{"compound": "KGaH2(0 0 1) slab", "space_group": "Cmcm", "system": "13.5 Å thick film", "method": "r2SCAN-L", "remark": "doubtful: it includes the strain energy of another functional's geometry", "surface energy γ [J/m^2]": 0.59}
{"compound": "Fe2PtPd(1 1 0) slab", "space_group": "P4/mmm", "system": "9.5 Å thick film", "method": "EAM (force field)", "surface energy γ [J/m^2]": 2.18}
{"compound": "Ba2Mg2Ga(0 0 1) slab", "space_group": "C2/c", "system": "11.2 Å thick film", "method": "hybrid DFT (HSE06)", "remark": "doubtful: it includes the strain energy of another functional's geometry", "surface energy γ [J/m^2]": 0.52}
{"compound": "CaZnP", "space_group": "C2/m", "system": "(110) surface, 11.2 Å film", "method": "PET-OMAD-S (machine-learned potential)", "surface energy γ [J/m^2]": 1.01}
{"compound": "NaAlI4", "space_group": "I-4", "system": "(100) surface, 14.3 Å film", "method": "DFT (r2SCAN)", "surface energy γ [J/m^2]": 0.03}
{"compound": "ZrNiGe half-Heusler(1 1 0) slab", "system": "10.3 Å thick film", "method": "DFT-PBEsol", "surface energy γ [J/m^2]": 2.32}
{"compound": "CoAg2Cu", "space_group": "R3m", "system": "(11-20) surface, 6.8 Å film", "method": "EAM (force field)", "surface energy γ [J/m^2]": 1.26}
{"compound": "SrMnSb2", "space_group": "P4/nmm", "system": "(100) surface, 6.5 Å film", "method": "BLYP", "remark": "not the ground state; doubtful: it includes the strain energy of another functional's geometry", "surface energy γ [J/m^2]": 0.51}